Mn2As (manganese arsenide), film with its surfaces parallel to the (100) planes, about 7 Å thick / GGA-PBE / calculated energy gap 0.00 eV
MoSe2 (molybdenum selenide), 2D slab / r²SCAN / EA 3.99 eV
InAlPAs (space group Pmm2) / r²SCAN / bulk elastic modulus 73 GPa
In3GaSe3S (space group Pm) / LDA / conduction-band effective mass 0.08 m_0
MnCoAl2 intermetallic (space group P4/mmm) / GGA-PBEsol / a-axis lattice constant 2.795 angstrom / c 6.105 angstrom / mass density 5.842 g/cm3 / mean distance to the closest neighbouring atom 2.468 angstrom / shortest interatomic distance d_min 2.438 angstrom
Ag6InSn (space group P4/mmm), Al substituting for Sn, 1 in 4 / GGA-PBEsol (remark: doubtful) / average DOS within approximately ±0.4 eV of the Fermi level 0.293 states/eV per atom
HfZrNb2O8 (hafnium zirconium niobium oxide) (space group I-42m) / MACE-MPA-0 (machine-learned potential) / highest zone-center phonon frequency of the computed cell 675.0 1/cm / ZrNbO4–HfNbO4 mixing energy (P-4m2 endmembers as reference) 0.984 meV per atom
Ni2Au2In3Sn3 intermetallic (space group P3m1), substitutional Ga on the Sn site (GaSn) (site 3 of 3), 11.1% Ga / GGA-PBEsol / a-axis lattice constant 4.246 angstrom / c 13.02 angstrom / average nearest-neighbor distance at the 9-coordinate dopant site 2.848 angstrom / ΔV/V (per-atom volumes) -0.810 %
GaTe, sheet / GGA-PBE / E_vac − E_VBM 5.30 eV
CuGaSiO4 (space group Cc), Mn substituting for Cu, 1 in 6 / r²SCAN (remark: doubtful: the moment doesn't fit the electron count, so bands are partly filled on this k-mesh) / net magnetic moment of the simulation cell (spin only) 4.781 Bohr magnetons / maximum site-projected spin moment 3.994 Bohr magnetons
NbWS4 (space group P-6m2), Ta substituting for Nb, 25% Ta / PBE+D3(BJ) / average DOS within approximately ±0.4 eV of the Fermi level 0.350 states/eV per atom
CoNiAl5 intermetallic (space group Cm), (010) face, 5.6 Å film / r²SCAN / E_vac − E_F 4.42 eV
Sn3SiS8, neutral S vacancy (VS) (site 3 of 3) in a sheet, 24-atom cell, from the pure elements / GGA-PBEsol / defect formation enthalpy ΔH_f 1.65 eV
NbWMo2S8 (niobium tungsten molybdenum sulfide) (space group P1), neutral S vacancy (VS) (site 1 of 8), 24-atom cell / r2SCAN+D3(BJ) / average DOS within approximately ±0.4 eV of the Fermi level 0.271 states/eV per atom
NbMoS2Se2 (space group P3m1) / optB88-vdW (remark: doubtful) / average DOS within approximately ±0.4 eV of the Fermi level 0.386 states/eV per atom
NiAl2 (space group P-3m1), Cd substituting for Al, 25% Cd / GGA-PBEsol / average DOS within approximately ±0.4 eV of the Fermi level 0.482 states/eV per atom
Ti4TaNb2Al9 (space group Pmmm), neutral Ta-on-Nb antisite (site 1 of 2), 32-atom cell, from the pure elements / PET-OMat-S (machine-learned potential) / defect formation enthalpy ΔH_f 0.19 eV
PtZnSn2 intermetallic (space group P-3m1), (10-10) face, 7.6 Å film / GGA-PBE / E_vac − E_F 4.20 eV
minrecordite (CaZnC2O6) / PBE0@PBE / calculated energy gap 7.02 eV
ZnSnAsSb (space group R3m), neutral antisite As on the Sn sublattice (AsSn), 28-atom cell, from the pure elements / SevenNet-l3i5 (machine-learned potential) / defect formation enthalpy ΔH_f 0.46 eV
HfNbTi2O8 (hafnium niobium titanium oxide) (space group Cmm2) / HSE06 / calculated energy gap 0.00 eV
orthorhombic Sb2Se3 / PBEsol+D3 / directionally averaged hole effective mass (harmonic mean) 0.412 m_0
Ta2Nb3N5 (tantalum niobium nitride) (space group C2), (100) face, 5.2 Å film / GGA-PBE / E_vac − E_VBM 3.36 eV
ScBN2 (space group C2/m), (001) surface, 14.6 Å film / GGA-PBEsol / average DOS within approximately ±0.2 eV of the Fermi level 0.138 states/eV per atom
NbVO4 (niobium vanadium oxide) (space group I41md), (110) face, 9.4 Å film / HSE06 / net magnetization 0.33 μ_B/atom
Zn5SSe2Te2 (11-20) surface (space group R3m), 8.1 Å film / GGA-PBEsol / mean distance to the closest neighbouring atom 2.417 angstrom / film thickness measured between the outermost atomic centers 7.078 angstrom / shortest interatomic distance d_min 2.255 angstrom
Hf3SeS5, sheet / HSE06 / EA 4.87 eV
Mg4Cd3O7 (magnesium cadmium oxide) (space group C2/m) / r2SCAN+rVV10 / conduction-band effective mass 0.27 m_0
RuNiGeSi (space group P21), Au substituting for Ru, 25% Au / r²SCAN / a-axis lattice constant 4.726 angstrom / b-axis lattice constant 4.688 angstrom / c 4.727 angstrom / average nearest-neighbor distance at the 13-coordinate dopant site 2.742 angstrom / ΔV/V (per-atom volumes) 3.116 %
orthorhombic MnP (001) surface, 8.8 Å film / GGA-PBE / surface energy σ 1.94 J m⁻²
SnSi5C6 (space group P3m1), neutral native C interstitial (C_i), 48-atom cell, from the pure elements / PET-OMat-S (machine-learned potential) / defect formation enthalpy ΔH_f 4.92 eV
Pb2SeTe (space group P-1), Sb substituting for Se, 1 in 8 / r²SCAN (remark: doubtful: the cells may differ in a second way, such as a distortion that only some of them made, so their differences needn't come from the stated change) / a-axis lattice constant 4.529 angstrom / b-axis lattice constant 7.799 angstrom / c 7.805 angstrom / ΔV/V (per-atom volumes) 1.014 %